Task: estimate the PET-OMat-S+D3(BJ) (machine-learned potential) result for Ti4N4Cl3Br in Fmm2 (remark: without LO-TO splitting).
Answer: highest optical phonon frequency at Γ 780 cm^-1

Q: What does PET-OMat-S (machine-learned potential) give for monoclinic YSc$_{4}$N$_{5}$ in C2/m, #12 (remark: without LO-TO splitting)?
A: The highest optical phonon frequency at Γ is 601 cm^-1.

Q: What does GGA-PBEsol give for trigonal NiAgIn in P3m1, #156 (remark: without LO-TO splitting)?
A: The highest optical phonon frequency at Γ is 190 cm^-1.

Q: What does MACE-MPA-0 (machine-learned potential) give for tetragonal FeCoB$_{2}$ in I-4m2, #119 (remark: without LO-TO splitting)?
A: The highest optical phonon frequency at Γ is 739 cm^-1.

Q: What does SevenNet-l3i5 (machine-learned potential) give for Hf2TiC3 in Immm (remark: without LO-TO splitting)?
A: The highest optical phonon frequency at Γ is 658 cm^-1.

Q: What does SevenNet-0 (machine-learned potential) give for rhombohedral HfTiC in R3m, #160 (remark: without LO-TO splitting)?
A: The highest optical phonon frequency at Γ is 542 cm^-1.

Q: What does PET-MAD-S 1.6+D3(BJ) (machine-learned potential) give for trigonal ZrSn$_{3}$Se$_{8}$ in P-3m1, #164 (remark: without LO-TO splitting)?
A: The highest optical phonon frequency at Γ is 258 cm^-1.

Task: estimate the MACE-MPA-0 (machine-learned potential) result for monoclinic Ni$_{2}$GeSi in P2$_{1}$/m, #11 (remark: without LO-TO splitting).
Answer: highest optical phonon frequency at Γ 355 cm^-1

Q: What does PET-OMat-S (machine-learned potential) give for orthorhombic TaNbN$_{2}$ in Imm2, #44 (remark: without LO-TO splitting)?
A: The highest optical phonon frequency at Γ is 587 cm^-1.

Q: What does GGA-PBEsol give for monoclinic CdZn$_{3}$O$_{4}$ in Cm, #8 (remark: without LO-TO splitting)?
A: The highest optical phonon frequency at Γ is 530 cm^-1.

Q: What does MEAM (force field) give for tetragonal MnFeNi in I4mm, #107 (remark: without LO-TO splitting)?
A: The highest optical phonon frequency at Γ is 245 cm^-1.

Task: estimate the PET-OMat-S (machine-learned potential) result for Pd2Ni5 in C2/m (remark: without LO-TO splitting).
Answer: highest optical phonon frequency at Γ 272 cm^-1

Task: estimate the DFT-LDA result for orthorhombic CoNiAlAs in Pmc2$_{1}$, #26 (remark: without LO-TO splitting).
Answer: highest optical phonon frequency at Γ 383 cm^-1

Q: What does SevenNet-l3i5 (machine-learned potential) give for hexagonal TaNbC$_{2}$ in P-6m2, #187 (remark: without LO-TO splitting)?
A: The highest optical phonon frequency at Γ is 723 cm^-1.

Task: estimate the GGA-PBE result for trigonal HfTa$_{2}$C$_{3}$ in P-3m1, #164 (remark: without LO-TO splitting).
Answer: highest optical phonon frequency at Γ 648 cm^-1

Task: estimate the GGA-PBEsol result for InGa2Sb3 in P3m1 (remark: without LO-TO splitting).
Answer: highest optical phonon frequency at Γ 212 cm^-1

Task: estimate the SevenNet-l3i5 (machine-learned potential) result for monoclinic PdNiSi$_{2}$ in P2$_{1}$/m, #11 (remark: without LO-TO splitting).
Answer: highest optical phonon frequency at Γ 364 cm^-1

Q: What does PET-OMat-S (machine-learned potential) give for trigonal PdNiAl$_{3}$ in P3m1, #156 (remark: without LO-TO splitting)?
A: The highest optical phonon frequency at Γ is 358 cm^-1.

Q: What does GGA-PBE give for cubic CoCuAl in F-43m, #216 (remark: without LO-TO splitting)?
A: The highest optical phonon frequency at Γ is 296 cm^-1.

Q: What does GGA-PBEsol give for SnSi2Ge3 in I-4m2 (remark: without LO-TO splitting)?
A: The highest optical phonon frequency at Γ is 386 cm^-1.

Q: What does SevenNet-0 (machine-learned potential) give for tetragonal LiGaS$_{2}$ in I-42d, #122 (remark: without LO-TO splitting)?
A: The highest optical phonon frequency at Γ is 325 cm^-1.

Q: What does PET-OMAD-S (machine-learned potential) give for tetragonal In$_{3}$Ga$_{2}$P$_{5}$ in I-4m2, #119 (remark: without LO-TO splitting)?
A: The highest optical phonon frequency at Γ is 349 cm^-1.

Q: What does PET-OMat-S (machine-learned potential) give for tetragonal HfZrCrN$_{3}$ in I4mm, #107 (remark: without LO-TO splitting)?
A: The highest optical phonon frequency at Γ is 665 cm^-1.

Task: estimate the MACE-MPA-0 (machine-learned potential) result for tetragonal Sr$_{2}$HfTiO$_{6}$ in I4/m, #87 (remark: without LO-TO splitting).
Answer: highest optical phonon frequency at Γ 795 cm^-1

Q: What does MACE-MPA-0 (machine-learned potential) give for monoclinic AgCuGeSe$_{3}$ in Cm, #8 (remark: without LO-TO splitting)?
A: The highest optical phonon frequency at Γ is 244 cm^-1.

Q: What does SevenNet-l3i5 (machine-learned potential) give for trigonal ZrWC in P3m1, #156 (remark: without LO-TO splitting)?
A: The highest optical phonon frequency at Γ is 472 cm^-1.

Q: What does GGA-PBE give for trigonal Ti$_{3}$Pt$_{3}$Ge$_{2}$Si in P3m1, #156 (remark: without LO-TO splitting)?
A: The highest optical phonon frequency at Γ is 310 cm^-1.

Q: What does MEAM (force field) give for monoclinic CoCu in P2/m, #10 (remark: without LO-TO splitting)?
A: The highest optical phonon frequency at Γ is 246 cm^-1.

Q: What does GGA-PBE give for In4AlP3As2 in R3m (remark: without LO-TO splitting)?
A: The highest optical phonon frequency at Γ is 414 cm^-1.

Task: estimate the SevenNet-0 (machine-learned potential) result for monoclinic La$_{2}$ScInO$_{6}$ in P2$_{1}$/c, #14 (remark: without LO-TO splitting).
Answer: highest optical phonon frequency at Γ 597 cm^-1

Task: estimate the PET-OMAD-S (machine-learned potential) result for Ta2NbC3 in Immm (remark: without LO-TO splitting).
Answer: highest optical phonon frequency at Γ 652 cm^-1

Task: estimate the PET-MAD-S 1.6 (machine-learned potential) result for trigonal Cd$_{2}$AsCl in P3m1, #156 (remark: without LO-TO splitting).
Answer: highest optical phonon frequency at Γ 222 cm^-1